DFT results

BiAsO₄ [P2₁/m, No. 11] / G0W0 from r2SCAN (with r2SCAN's spin-orbit coupling added) / smallest direct bandgap in single-shot GW (G₀W₀) with spin–orbit effects 5.47 eV / calculated ΔEg (direct minus fundamental, SOC-corrected G0W0) 0.08 eV
BiInTeO6 [P312] / G0W0 from r2SCAN (with r2SCAN's spin-orbit coupling added) / smallest direct bandgap in single-shot GW (G₀W₀) with spin–orbit effects 3.32 eV / calculated ΔEg (direct minus fundamental, SOC-corrected G0W0) 0.02 eV